DFT results

## m-HfO₂, S-Sn pair (S_O–Sn_Hf), charge -1, spin 1/2, on the O site with 3 Hf at a mean 2.08 Å, about C1 symmetry, nucleus: O with 3 Hf at 2.14 to 2.22 Å, 1 Sn at 2.20 Å and 1 O at 2.46 Å, 2.2 Å from the atom with the most spin
r2SCAN on HSE06 geometries results
remark: this charge is never the stable one
nuclear quadrupole coupling constant of ¹⁷O: -1.12 MHz
N↑ − N↓ in the atom's Voronoi cell: 0.095 electrons

## corundum (Al₂O₃), Ga-Zn pair (Ga_Al–Zn_Al), charge 0, spin 1/2, about C1 symmetry, nucleus: O with 4 Al at 1.87 to 2.01 Å, 2.52 Å from the atom with the most spin
r2SCAN on HSE06 geometries results
remark: HSE06, which gave the structure, may spread the hole too far
nuclear quadrupole coupling constant of ¹⁷O: -1.06 MHz
N↑ − N↓ in the atom's Voronoi cell: 0.107 electrons

## monoclinic ZrO₂ in P2₁/c, #14, Si-Y pair (Si_Zr–Y_Zr), charge 0, spin 1/2, about C1 symmetry, nucleus: O with 3 Zr at 2.12 to 2.27 Å and 1 O at 2.18 Å, with the most spin
r2SCAN on HSE06 geometries results
remark: a lower, rearranged state exists
nuclear quadrupole coupling constant of ¹⁷O: -9.18 MHz
N↑ − N↓ in the atom's Voronoi cell: 0.582 electrons